compound & system & method & result \\
\hline
gaseous TeCl(NHtBu) & name: (tert-butylamido)chlorotellurium & ωB97M-V//ωB97X-D3(BJ) & E(anion//anion) − E(anion//neutral) -1.28 eV \\
gaseous HfCl4(NCMe) & name: (acetonitrile)tetrachlorohafnium & ωB97M-V//ωB97X-D3(BJ) & E(anion, rearranged minimum) − E(anion, neutral geometry) -1.00 eV \\
gaseous Cr(CO)4(CNMe) & name: tetracarbonyl(methyl isocyanide)chromium & ωB97M-V//ωB97X-D3(BJ) & E(anion//anion) − E(anion//neutral) -0.29 eV \\